the reaction cyclo[CCHCHCHCHCH]* → cyclo[CCCHCHCHCH]* + H* on Si/Ti-terminated Ti5Si3(0001); r2SCAN+rVV10//rev-vdW-DF2 (remark: not checked against measurements; run without spin, with rev-vdW-DF2's change with spin added; the program warned about an electronic state); reaction energy with each species adsorbed separately -1.60 eV
reaction Ti(CH3)2Cp2* + H* → Ti(CH3)2(Cp)* + CpH* on Si-terminated C54-TiSi2(111) precovered with 13.2 H per nm², cell cross-section 1.82 nm^2; RPBE//rev-vdW-DF2 (remark: the surface itself rearranges; the layer rearranges into a lower form than its reference; the layer has a lower arrangement that the search missed; the search may have missed a lower arrangement of the layer; may include a further rebuilding of the surface; only an estimate, as no saddle converged); transition-state energy relative to the separately adsorbed reactants 1.58 eV
amorphous Ga-Zn oxide (Ga:Zn = 2:1), O atom (neighbours Ga at 1.83 Å (which has 4 O), Zn at 1.89 Å (4 O), Zn at 1.90 Å (4 O); 2.83 Å from the defect) at an O vacancy holding one H (charge +1; as H on metal; the missing O was bonded to 2 Ga and 1 Zn; nearest metals Ga at 1.7 Å, Zn at 3.0 Å, Ga at 3.0 Å, Ga at 3.2 Å and Ga at 3.5 Å); r²SCAN (remark: such values missed their lab check; a learned potential made the glass; includes a lasting rearrangement of the glass); ¹⁷O quadrupolar coupling constant C_Q 3.45 MHz; quadrupolar asymmetry parameter η_Q 0.85
h-BN in P63/mmc, Be on B's site next to a vacancy of N, at the measured lattice, charge +1, spin 1/2, about Cs symmetry, nucleus: N with 3 B at 1.38 to 1.48 Å, 1.38 Å from the atom with the most spin, mean of 2 alike, the higher in isotropic coupling's size of 2 such; HSE06 (remark: this charge is never the stable one; the sign means little, as η is near 1); C_Q(¹⁴N) 0.55 MHz; electric field gradient asymmetry parameter 0.92
ZB ZnO containing 8.33% lithium and 8.33% yttrium (cation basis), zero pressure, one Zn40Li4Y4O48 SQS; LDA (remark: not checked against measurements); energy difference from the wurtzite phase, E − E_wurtzite 12.7 meV per formula unit
alpha-Al2O3 in R-3c, Zr–Zr defect pair (ZrAl–ZrAl), charge -1, spin 1/2, about Ci symmetry, nucleus: Al with 6 O at 1.85 to 2.00 Å, 3.55 Å from the atom with the most spin, mean of 2 alike; PBEsol on HSE06 geometries (remark: the isotropic part lacks core polarization); a_iso(²⁷Al) 8.46 MHz; axial part b of the aluminum-27 hyperfine interaction (A∥ = A_iso + 2b) 0.54 MHz
zinc and germanium co-doped GaN, hexagonal BN-like polymorph with planarity enforced, 8.33% and 8.33% of cation sites respectively, zero pressure, one Ga40Zn4Ge4N48 SQS; r2SCAN+rVV10 (remark: not checked against measurements); energy difference from the wurtzite phase, E − E_wurtzite 454.9 meV per formula unit
β-Si3N4(0001) with 6.0 NH2 and 6.0 NH per nm², band of the wag of NH2 bonded to N (one mode per cell) at the reacting site after the step N-MoF5* + N2H4 → N-MoF4(NHNH2)* + HF (earlier: MoF6 binds at N-H and loses F as HF; one surface proton had also moved), 1.5 nm² cell; PBEsol (remark: such values missed their lab check in r2SCAN+rVV10; the product may have lower forms); vibrational frequency in the harmonic approximation 848 cm⁻¹
shorted capacitor of monoclinic (P21/c) Hf0.5Zr0.5O2 (001) between RuAl(110) electrodes, 8 cation planes thick, ordered alloy, clamped to the polar phase's lattice, twofold axis a along the polar phase's long axis, CsCl-type RuAl strained to fit the film, abrupt single-domain model, planes counted from an interface, mean of both sides; r2SCAN+rVV10 (remark: not checked against measurements); mean cation Bader charge q_Bader in cation plane 1 2.45 e; mean cation Bader charge q_Bader in cation plane 2 2.66 e; mean cation Bader charge q_Bader in cation plane 3 2.66 e; mean cation Bader charge q_Bader in cation plane 4 2.66 e
reaction Me-amd* → CH3NC(CH3)NCH2* + H* on Sc/Si-terminated ScSi(010) (axes c < a < b), Me-amd: N,N'-dimethylacetamidinate; harmonic transition-state theory on r2SCAN+rVV10//rev-vdW-DF2 (remark: the same calculation in rev-vdW-DF2 missed its lab check on barriers); lg(k_fwd/s⁻¹) at 200 °C -1.6; lg(k_fwd/s⁻¹) at 300 °C 0.9; lg(k_fwd/s⁻¹) at 400 °C 2.7; log10 of the reverse rate constant in s⁻¹ at 300 °C, per site at unit coverages 4.3
amorphous In-Ga-Zn oxide (In:Ga:Zn = 4:1:1), O atom (bonded to 4 In at 2.07 to 2.36 Å), defect-free, quenched sample 5; r2SCAN with semicore states (remark: such values missed their lab check; a learned potential made the glass); ¹⁷O quadrupolar coupling constant C_Q 2.82 MHz
IrSi in Pnma, Fe interstitial (Fe(i)); r²SCAN (remark: not checked against measurements); solution energy of Fe relative to bulk Fe 1.48 eV
bare Ir(111) slab, Hf atom (bonded to 4 N, and to 2 Ir of the surface) of intact adsorbed Hf(NEtMe)4, at a coverage of 0.63/nm²; r2SCAN ΔSCF on r2SCAN+rVV10 geometries (remark: not checked against measurements; less sure for a transition metal in a compound); core-level Hf 4f7/2 binding-energy shift (relative to Hf bonded to 4 N in gaseous Hf(NEtMe)4, after adding the adsorbate-free surface's work function) 0.63 eV; initial-state part of the Hf 4f7/2 shift (relative to Hf bonded to 4 N in gaseous Hf(NEtMe)4, after adding the adsorbate-free surface's work function) 2.61 eV; final-state (screening) part of the Hf 4f7/2 shift (relative to Hf bonded to 4 N in gaseous Hf(NEtMe)4, after adding the adsorbate-free surface's work function) -1.98 eV
reaction Cu(dmap)* → Cu(CH3N(CH2)CH2CH(CH3)O)* + H* on Al/Cu-terminated θ-CuAl2(101), dmap: 1-dimethylamino-2-propoxide; harmonic transition-state theory on rev-vdW-DF2 (remark: this method missed its lab check on barriers; the surface itself rearranges); log10 of the reverse rate constant in s⁻¹ at 300 °C, per site at unit coverages 0.3
ZB AlN containing 8.33% indium and 8.33% gadolinium (cation basis), zero pressure, one Al40In4Gd4N48 SQS; HSE06 on r2SCAN+rVV10 geometries (remark: not checked against measurements; 4f levels left out); valence-band-edge shift from the wurtzite phase, referenced to the anions -0.18 eV; E_CBM − E_CBM(wurtzite), aligned at the anions -0.26 eV
amorphous In-Ga-Zn oxide (In:Ga:Zn = 1:2:1), H atom (neighbours Zn at 1.60 Å (which has 3 O), Zn at 1.77 Å (3 O); nearest O at 2.62 and 2.81 Å) at interstitial H (charge -1; as H on metal; nearest metals Zn at 1.6 Å, Zn at 1.8 Å, Zn at 2.9 Å, In at 3.3 Å and Ga at 3.5 Å); LAK on r2SCAN geometries (remark: such values missed their lab check, which had only other elements; a learned potential made the glass; usually not the lowest form at this charge; includes a lasting rearrangement of the glass); ²H quadrupolar coupling constant (C_Q) 0.076 MHz; quadrupolar asymmetry parameter η_Q 0.20
gas-phase proton-transfer reaction Al(CH3)2F + HF → Al(CH3)F2 + CH4; ωB97M-V//ωB97X-D3(BJ) (remark: this method missed its lab check on activation energies); activation enthalpy at 298 K relative to the separated reactants on the singlet surface -25.3 kJ/mol
clean m-HfO2(001), surface Hf atom (bonded to 6 O and H; 1.2 Å below the adsorbate-free surface's top heavy atom) beside intact adsorbed Si2H6, at a coverage of 0.95/nm²; r2SCAN ΔSCF on r2SCAN+rVV10 geometries (remark: its lab check passed, but had no case like this; the surface is metastable, as it has a lower form; its calibration, in a metal, may not carry over; at best metastable, as a reacted form is lower; a bond of the surface opens; less sure for a transition metal in a compound); Hf 4f7/2 binding energy (referenced to the vacuum level of the adsorbate-free surface, calibrated to one measured line) 22.13 eV
a-InGaZnO (In:Ga:Zn = 1:3:2), H atom (neighbours Ga at 1.58 Å (which has 4 O), Zn at 2.09 Å (4 O); nearest O at 2.66 and 2.70 Å) at an O vacancy with one H 3.6 Å away (charge 0; as H on metal; the missing O was bonded to 1 Ga and 3 Zn; the metals nearest to the vacant site are Zn at 1.4 Å, Ga at 1.8 Å, Ga at 3.2 Å, Zn at 3.4 Å and Ga at 3.6 Å); r²SCAN (remark: not checked against measurements; a learned potential made the glass; this form is never the stable one in HSE06); isotropic hyperfine constant A_iso of ¹H 1.5 MHz; ¹H A-tensor principal value (smallest by absolute value) 0.6 MHz; principal value of A(¹H) with the second-largest magnitude 0.7 MHz; strongest principal hyperfine coupling to the hydrogen-1 nucleus 3.2 MHz
gas-phase abstraction TiCpCl3 + SiCl3 → TiCpCl2 + SiCl4; transition-state theory with Eckart tunneling on ωB97M-V//ωB97X-D3(BJ) (remark: not checked against measurements; overstated, as the saddle lies below the reactants); log10 P_rxn (per collision, T = 100 °C, high-pressure limit) -5.0; log10 P_rxn (per collision, T = 200 °C, high-pressure limit) -5.4; log10 P_rxn (per collision, T = 300 °C, high-pressure limit) -5.8; log10 P_rxn (per collision, T = 400 °C, high-pressure limit) -6.0
bare anatase TiO2(101), surface O atom (bonded to 2 Ti, and to Mg of the adsorbate; level with the adsorbate-free surface's top heavy atom; one of 2 alike) beside intact adsorbed MgCp2, coverage 0.86 per nm²; r2SCAN+rVV10 (remark: partly dissociated, with a bond stretched by over 18%); min. O-Ti bond distance 1.87 Å; largest bond length d(O–Ti) 1.93 Å; surface–adsorbate O–Mg bond length 1.98 Å
reaction Mo((CH3)3CN)2Cl2* → Mo((CH3)3CN)Cl2* + (CH3)3CN* on Mo(110) precovered with 5.7 CH3 per nm², cell cross-section 1.75 nm^2; r2SCAN+rVV10//rev-vdW-DF2 (remark: the same calculation in rev-vdW-DF2 missed its lab check on clean surfaces' barriers; a ligand has nearly left the adsorbed molecule; the barrier may be too high, as the path starts above the reactants' lowest state); transition-state energy relative to the adsorbed reactant 0.89 eV
TiN(111) with a full NH adlayer extending the nitrogen sublattice, surface N atom (bonded to 3 Ti, and to Zr of the adsorbate; level with the adsorbate-free surface's top heavy atom) beside the adsorbed product of the step N-H* + Zr(NMe2)4 → N-Zr(NMe2)3* + HNMe2, at a coverage of 1.08/nm²; r2SCAN ΔSCF on r2SCAN+rVV10 geometries (remark: its lab check passed, but had no case like this; an idealized termination; the product may have lower forms); BE(N 1s) relative to the Fermi edge with single-line experimental calibration 395.88 eV; N 1s CLS relative to the substrate component -1.34 eV; initial-state contribution to the N 1s core-level shift relative to the substrate peak -1.32 eV; final-state component of the N 1s CLS (referenced to the substrate line) -0.02 eV
amorphous InZnO_x (In/Zn = 2/1), Zn atom (bonded to 4 O; to 5 O without the defect; 1.85 Å from the defect) at an O vacancy (charge +2; the missing O was bonded to 1 In and 3 Zn; nearest metals Zn at 1.8 Å, Zn at 2.0 Å, In at 2.7 Å, Zn at 2.7 Å and In at 3.3 Å); r²SCAN (remark: not checked against measurements; a learned potential made the glass; without the cell's charged background, about 0.2 eV higher per unit of positive charge; with the core hole its sign may differ); Zn 1s binding energy shift in the initial-state approximation, relative to the Zn mean in the pristine film 0.44 eV; Zn 1s binding energy shift in the initial-state approximation, relative to the same atom without the defect 0.14 eV
cubic Y2O3 in Ia-3, interstitial H, net spin 1 μB at charge 0 and 0 μB at charge -1, in a metastable form at charge 0; HSE06 + one-dimensional multiphonon theory (remark: one charge is never the lowest (negative U); the host also self-traps holes; from an extrapolated curve; near or past the s-wave limit, so it only shows fast capture; such values missed their lab check badly, and real capture can be far faster); hole capture cross section by direct multiphonon emission at room temperature for the defect in charge state -1 1.5e-14 cm²; hole capture cross section by direct multiphonon emission at 150 K for the defect in charge state -1 1.9e-14 cm²; hole capture cross section by direct multiphonon emission at 450 K for the defect in charge state -1 1.5e-14 cm²; hole capture coefficient C_p at room temperature by direct multiphonon capture, initial charge state -1 1.1e-07 cm³/s; activation energy of the hole capture cross section near 300 K for charge state -1 0.00 eV
H diffusing outward at the Ni(111) surface in the ferromagnetic state, 14.7 hydrogen atoms per square nanometre adsorbed (7 per cell), the most weakly bound one diffusing from its most stable site between 2.15 and 4.3 Å deep to its most stable site up to 2.15 Å deep, the others staying on the surface, tunnelling not included; RPBE + harmonic transition-state theory on rescaled rev-vdW-DF2 geometries and vibrations (remark: not checked against measurements); lg(k/s⁻¹) at 200 °C 7.9; lg(k/s⁻¹) at 300 °C 8.8; lg(k/s⁻¹) at 400 °C 9.4
the reaction PtO(CH2CHCH2)* → Pt(CH2CHCH2)* + O* on Pt(111); rev-vdW-DF2 (remark: this method puts whole depositions too far uphill); reaction energy with each species adsorbed separately -0.51 eV
N_O near the SiO2/Al0.25Ga0.75N polar-face interfaces, 5.5 Å into the amorphous SiO2 from interface 2, the N face, (000-1), of Al0.25Ga0.75N against SiO2, at a site bonded to 2 Si, Fermi level at the VBM of Al0.25Ga0.75N, against N2 molecules and O2 molecules; HISS (remark: one site in one model; not converged with the cell's size; an unsure charge correction; not checked against measurements); defect formation energy E_f for q = +3 0.44 eV
the gas-phase oxidative addition RhH(PF3)3 + CH4 → RhH2(CH3)(PF3)3; ωB97X-D3(BJ); reaction entropy change ΔS at 298 K and a pressure of 1 bar -145.4 J/(mol K); ZPE correction to ΔH_rxn 5.1 kJ/mol
4H-SiC in P63mc, Sc on Si's site next to interstitial F, 4H polytype, charge +1, spin 1/2, on the quasi-cubic site of Si, about Cs symmetry, nucleus: Si with 4 C at 1.87 to 1.89 Å, 1.87 Å from the atom with the most spin, mean of 2 alike; HSE06; Voronoi spin population of the atom -0.001 electrons; PAW-sphere s spin population of the atom -0.003 electrons; p-projected spin magnetization within the atom's PAW sphere -0.007 electrons; N_d↑ − N_d↓ in the atom's PAW sphere 0.007 electrons
hydroxylated hexagonal La2O3(0001), with 10.0 OH per nm², band of the La-O stretch of OH bonded to two La and Mo (mixed with the antisymmetric La-O stretch of O bonded to three La and Mo; one mode per cell) at the reacting site after the step O-H* + MoO2Cl2 → O-MoO2Cl* + HCl, 1.2 nm² cell; PBEsol (remark: not checked against measurements; one of several forms of this termination; the product may have lower forms; rough, from few k-points); infrared intensity per cell, sum of the two in-plane polarizations 2.8 km/mol
zincblende GaP in F-43m, Ga-on-P antisite defect (GaP), charge state +1, total spin 3/2, approximate point group Td (-43m); DD-PBE0 on HSE06 geometries (remark: the ground state is unsure); net unpaired spin on all gallium atoms combined 1.95 electrons; net unpaired spin on all phosphorus atoms combined 1.05 electrons